DFT results

Calculations on Mg2MnCl6 (C2/m) (spins ferromagnetic) with LDA yield a net spin moment of 0.6 μ_B/atom.